Simulation summary

According to r2SCAN+rVV10, rhombohedral Y2ScGaN4 (R3m) has a computed lowest direct band-gap energy E_dir of 1.765 eV.
At the HSE06 level, Ba3Sn2O7 (I4/mmm) shows a computed lowest direct band-gap energy E_dir of 3.496 eV.
According to vdW-DF-C09, orthorhombic BAl5As6 (Pmm2) has a computed lowest direct band-gap energy E_dir of 0.948 eV.
At the PBE level, rhombohedral Y2ScInN4 (R3m) shows a computed lowest direct band-gap energy E_dir of 1.492 eV.
According to PBE0, BaMg2Bi2 (P-3m1) (+3% biaxial strain in the (0001) plane) has a computed lowest direct band-gap energy E_dir of 1.376 eV.
At the B3LYP level, inverse perovskite Ba3PbO (-2.4% equibiaxial strain in (001), other strain components zero) shows a computed lowest direct band-gap energy E_dir of 0.454 eV.
At the HSE06@PBE level, rhombohedral Zr3Si3N8 (R3) shows a computed lowest direct band-gap energy E_dir of 3.895 eV.
According to HSE03, In2Al3P5 (R3m) has a computed lowest direct band-gap energy E_dir of 2.271 eV.